Simulation summary

formula & space group & case & functional & remark & result \\
\hline
interstitial H in amorphous In-Zn oxide (In:Zn = 1:3) & - & 153-atom sample no. 3 & DD-PBE0 & a learned potential made the glass; the activation energy is too high, to judge by measurements & E$_{m}$ (long-range, from the deepest site), q = +1 1.53 eV \\
dissociative ionization of gaseous CoF(OH) by electron impact to give CoF + OH⁺ + 2 e⁻ & - & - & PBE0-D3(BJ)//ωB97X-D3(BJ) & not checked against measurements; a ground state's spin is unsure & thermodynamic threshold (T = 0 K) 17.15 eV \\
shorted SrRuO$_{3}$(001)/PbTiO$_{3}$(001)/SrRuO$_{3}$(001) MFM stack (tetragonal P4mm ferroelectric, RuO$_{2}$ electrode termination) & - & 25 cation planes thick, ending in PbO, cubic perovskite SrRuO3 strained to fit the film, abrupt single-domain model & spin-polarized r2SCAN+rVV10 on geometries relaxed without spin & the same calculation in HSE06 missed its lab check; carriers spilled into the film in r2SCAN+rVV10, so barriers and fields reflect a pinned band edge, not the interface & n-type Schottky barrier with polarisation pointing away from the interface 1.31 eV; electron barrier height for polarization directed toward the interface -0.09 eV; depth of the valence-band maximum below the electrode Fermi level (P away from the interface) 0.70 eV; hole injection barrier at the electrode to which the polarization points 2.09 eV \\
reaction of [Au(H$_{2}$O)$_{4}$]³⁺ with C$_{3}$H$_{3}$N$_{2}$⁻ in water to give [Au(C$_{3}$H$_{4}$N$_{2}$)(OH)(H$_{2}$O)$_{2}$]²⁺ and H$_{2}$O & - & ligand, in any protonation state: pyrazole & PBE0-D3(BJ)/SMD//B3LYP-D4 with no outer waters & the same calculation in ωB97M-V/SMD missed its lab check; the method's mean absolute error on like measurements is 8.8 log units & log₁₀ K$_{bind}$ (25 °C) 54.1 \\
InGaZnO$_{4}$ (space group R3m) with 6.25% Ta substitution on the In sublattice (7.7×10²⁰ cm⁻³) & - & crystal with Ga and Zn in separate layers, periodic array of neutral dopants, at the undoped r2SCAN lattice, no spin-orbit coupling & r²SCAN & the same calculation in HSE06 missed its lab check & computed change in E$_{g}$ with doping (host-like valence edge to host-like conduction edge) -0.030 eV \\
homonuclear pair of neutral krypton atoms in isolation & - & lowest electronic state found, classical scattering by the repulsive part of the potential, by centre-of-mass energy & scalar-relativistic CCSD(T) & the same calculation in r2SCAN missed its lab check on noble gases' repulsion below 80 eV & σ$_{MT}$(E = 100 eV) 5.18 Å²; σ$_{MT}$(E = 300 eV) 2.96 Å²; σ$_{MT}$(E = 1000 eV) 1.51 Å² \\
Al(C$_{2}$H$_{5}$)Br$_{2}$* → Al(C$_{2}$H$_{5}$)Br* + Br* step on the Al-terminated γ-TiAl(110) slab & - & - & RPBE//rev-vdW-DF2 & - & E$_{TS}$ − E$_{IS}$, with the adsorbed reactant as initial state 0.09 eV; apparent activation barrier, referenced to the gas-phase reactant -0.84 eV \\
dissociation of adsorbed AlClI into AlI* and Cl* on Al-terminated Al$_{3}$Ta(110) & - & - & optB88-vdW//rev-vdW-DF2 & this method puts whole depositions too far uphill; the surface itself rearranges & ΔE$_{rxn}$ (species adsorbed separately) 0.43 eV \\
alpha-Al2O3 & R-3c & C on O's site, charge +2, C1 symmetry, local vibrational mode: the only one & RPBE at r2SCAN's lattice & its lab check passed, but had no case like this; may lie within the host's longitudinal optical band & harmonic frequency ω 899 1/cm \\
gaseous Ni(acac)2 & - & acac: acetylacetonate & ωB97M-V//ωB97X-D3(BJ) & a ground state's spin is unsure & ground-state spin multiplicity (2S+1) 3 \\
cyclo[C(CH$_{2}$CH$_{3}$)(O)CHCHCHCH]* → CH$_{3}$CH$_{2}$C(O)CHCHCHCH* on Ni(111) & - & - & r2SCAN+rVV10//rev-vdW-DF2 & the same calculation in rev-vdW-DF2 missed its lab check & E$_{TS}$ − E$_{IS}$, with the adsorbed reactant as initial state 0.47 eV \\
amorphous layers of HfO$_{2}$ and SiO$_{2}$ between TiN(001) contacts with 1.7 × 10¹⁴ cm⁻² of additional oxygen & - & O atom (bonded to 2 Hf at 2.03 to 2.13 Å and 1 Ti at 2.08 Å; 2.8 Å from the defect's centre; 2.1 Å into the amorphous HfO2 from the electrode's outer plane) at an O vacancy (2.1 Å into the amorphous HfO2 from the electrode's outer plane) in a stack & r²SCAN & one small model of the interface; includes a wider rearrangement of the stack; atoms move off their sites & Bader atomic charge Q$_{B}$(O) in the electronic ground state -1.33 e; electron accumulation on the atom upon its core ionization, counted over bands within approx. 1 eV of the Fermi level -0.01 \\
clean Ir(111) surface & - & C atom (bonded to H and 2 C, and to Ir of the surface; one of 2 alike) of intact adsorbed MgCp2, coverage 0.98 per nm² & r2SCAN+rVV10 & partly dissociated, with a bond stretched by over 18% & bonded C–H distance 1.10 Å; internuclear distance of the carbon-carbon bond 1.47 Å; d(C–Ir_surf) 2.19 Å; z coordinate relative to the highest non-hydrogen atom of the slab without adsorbate 2.3 Å \\
(001)-oriented ferroelectric KNbO$_{3}$ film (P4mm) sandwiched between short-circuited iridium-terminated IrAl(001) electrodes & - & 17 cation planes thick, ending in NbO2, CsCl-type IrAl strained to fit the film, abrupt single-domain model, planes counted from the interface that the polarization points away from & r2SCAN+rVV10 & not checked against measurements; the electrode is strained by up to 6.1% & polar cation–anion off-centring along the film normal in cation layer 7 0.12 Å; polar cation–anion off-centring along the film normal in cation layer 8 0.07 Å; polar cation–anion off-centring along the film normal in cation layer 9 0.12 Å; polar cation–anion off-centring along the film normal in cation layer 10 0.07 Å; polar cation–anion off-centring along the film normal in cation layer 11 0.12 Å; polar cation–anion off-centring along the film normal in cation layer 12 0.07 Å \\
monoclinic HfO$_{2}$ & - & Ba dopant on a Hf site, net spin 0 μB at charge 0 and 1 μB at charge -1 & r²SCAN & one charge is never the lowest (negative U); such energies were too low in their lab check & classical (Franck-Condon) emission energy for radiative electron capture at charge 0 0.19 eV \\
AsGa & - & W in an interstitial position, neutral, 1e20 defects/cm³, 300 K, relaxation-time approximation & HSE06 (partly with r2SCAN force constants) + T-matrix and Boltzmann transport & the same calculation in r2SCAN missed its lab check; from a small supercell, whose images affect the defect strongly & ν at 50% cumulative κ$_{L}$ 1.2 THz; phonon mean-free-path threshold below which 50% of heat conduction occurs 240 nm \\